Task: estimate the PBEsol result for the Hf5In3 (110) surface (#123) (8.7 Å film).
Answer: average DOS within approximately ±0.2 eV of the Fermi level 1.085 states/eV per atom

Q: What does HSE06 give for the VPd2NiGe2 (001) surface (#115) (13.3 Å film)?
A: The average DOS within approximately ±0.2 eV of the Fermi level is 0.225 states/eV per atom, the spin polarisation near the Fermi level is -17.48 % and the maximum local spin moment is 2.124 Bohr magnetons.

Q: What does optB88-vdW give for the Ag8Cu (010) surface (#2) (9.7 Å film) (remark: doubtful)?
A: The average DOS within approximately ±0.2 eV of the Fermi level is 0.311 states/eV per atom.

Task: estimate the HSE06+D3(BJ) result for Hf3Te2 (#139).
Answer: average DOS within approximately ±0.2 eV of the Fermi level 0.325 states/eV per atom

Task: estimate the HISS+SOC result for the ScHfIrPd (110) surface (#216) (6.9 Å film).
Answer: average DOS within approximately ±0.2 eV of the Fermi level 0.575 states/eV per atom

Task: estimate the HSE06 result for the (11-20) surface of Nb4B2SnS (P-6m2) (8.2 Å film).
Answer: average DOS within approximately ±0.2 eV of the Fermi level 0.436 states/eV per atom

Q: What does HSE06 give for the AuCu2NiSn2 (100) surface (#12) (6.5 Å film) (remark: doubtful)?
A: The average DOS within approximately ±0.2 eV of the Fermi level is 0.471 states/eV per atom.

Task: estimate the PBEsol result for the Cu3Ti-type Cu3Sn (001) surface (9.6 Å film).
Answer: average DOS within approximately ±0.2 eV of the Fermi level 0.383 states/eV per atom

Task: estimate the OFR2 result for the CaGa3Al (100) surface (#107) (13.0 Å film).
Answer: average DOS within approximately ±0.2 eV of the Fermi level 0.311 states/eV per atom

Task: estimate the r2SCAN+rVV10 result for TiW4 (#87).
Answer: average DOS within approximately ±0.2 eV of the Fermi level 0.550 states/eV per atom

Task: estimate the HSE06 result for the Sc4Ru2PdGa (11-20) surface (#166) (9.1 Å film).
Answer: average DOS within approximately ±0.2 eV of the Fermi level 0.532 states/eV per atom

Task: estimate the BEEF-vdW result for the PdAu3Sn6 (001) surface (#14) (19.2 Å film) (remark: doubtful).
Answer: average DOS within approximately ±0.2 eV of the Fermi level 0.398 states/eV per atom

Task: estimate the r2SCAN result for IrSn2 (#225).
Answer: average DOS within approximately ±0.2 eV of the Fermi level 0.402 states/eV per atom and average band velocity magnitude at EF 8.115 10⁵ m/s

Q: What does HSE06 give for the (100) surface of YPdBC (P4/nmm) (5.6 Å film)?
A: The average DOS within approximately ±0.2 eV of the Fermi level is 0.287 states/eV per atom.

Task: estimate the r2SCAN result for the B2 zirconium cobalt (110) surface (13.3 Å film) (remark: not the ground state).
Answer: average DOS within approximately ±0.2 eV of the Fermi level 0.604 states/eV per atom, spin polarisation near the Fermi level 27.41 % and maximum local spin moment 1.486 Bohr magnetons

Task: estimate the r2SCAN result for the (100) surface of MgLaIrGe2 (I-4m2) (8.3 Å film).
Answer: average DOS within approximately ±0.2 eV of the Fermi level 0.587 states/eV per atom

Q: What does HSE12s give for a (110)-oriented slab of TiNb (about 10 Å thick, with Ta for the outermost Nb)?
A: The average DOS within approximately ±0.2 eV of the Fermi level is 1.482 states/eV per atom.

Task: estimate the rev-vdW-DF2 result for a (110)-oriented slab of HfTiNbSn (about 12 Å thick).
Answer: average DOS within approximately ±0.2 eV of the Fermi level 0.979 states/eV per atom

Task: estimate the optB88-vdW result for the Au5Cu (10-10) surface (#189) (12.7 Å film).
Answer: average DOS within approximately ±0.2 eV of the Fermi level 0.274 states/eV per atom

Q: What does HSEsol give for ScOsGe (P-62m)?
A: The average DOS within approximately ±0.2 eV of the Fermi level is 0.136 states/eV per atom.

Task: estimate the PBEsol+SOC result for the GdRu2B2 (010) surface (#70) (8.9 Å film).
Answer: average DOS within approximately ±0.2 eV of the Fermi level 0.598 states/eV per atom, maximum local spin moment 6.739 Bohr magnetons and magnitude of the largest atomic orbital magnetic moment 0.078 Bohr magnetons

Q: What does HSE12 give for V7Ru (#139)?
A: The average DOS within approximately ±0.2 eV of the Fermi level is 0.750 states/eV per atom.

Task: estimate the PBEsol result for the Sc2ZrN2 (11-20) surface (#166) (11.2 Å film).
Answer: average DOS within approximately ±0.2 eV of the Fermi level 0.650 states/eV per atom

Task: estimate the PBEsol result for the Ag5Cu4 (010) surface (#42) (11.8 Å film).
Answer: average DOS within approximately ±0.2 eV of the Fermi level 0.332 states/eV per atom

Q: What does r2SCAN give for the 3R-calcium digermanide (11-20) surface (5.9 Å film)?
A: The average DOS within approximately ±0.2 eV of the Fermi level is 0.783 states/eV per atom.

Q: What does HSE06 give for the Rh3CuGa4 (100) surface (#139) (4.0 Å film)?
A: The average DOS within approximately ±0.2 eV of the Fermi level is 0.349 states/eV per atom.

Q: What does MS-B86bl give for the MgNiSi (010) surface (#62) (11.9 Å film)?
A: The average DOS within approximately ±0.2 eV of the Fermi level is 0.406 states/eV per atom.

Task: estimate the r2SCAN result for the Hf5NbFe4 (110) surface (#123) (6.6 Å film).
Answer: average DOS within approximately ±0.2 eV of the Fermi level 0.890 states/eV per atom, spin polarisation near the Fermi level -28.55 % and maximum local spin moment 2.286 Bohr magnetons

Q: What does r2SCAN give for a (001)-oriented slab of Sc3Zr2Co2 (about 15 Å thick (on the ordered crystal's own axes), with Y for the outermost Sc)?
A: The average DOS within approximately ±0.2 eV of the Fermi level is 1.179 states/eV per atom.

Q: What does r2SCAN give for the ZrPd2In (110) surface (#123) (7.2 Å film)?
A: The average DOS within approximately ±0.2 eV of the Fermi level is 0.668 states/eV per atom.

Q: What does vdW-DF3-opt1 give for CaZnGe (#194)?
A: The average DOS within approximately ±0.2 eV of the Fermi level is 0.250 states/eV per atom.

Q: What does PBEsol give for a (001) film of TiTa2Ge6 (about 14 Å thick ({0001} on the underlying hexagonal axes), with Zr for the outermost Ta)?
A: The average DOS within approximately ±0.2 eV of the Fermi level is 0.499 states/eV per atom.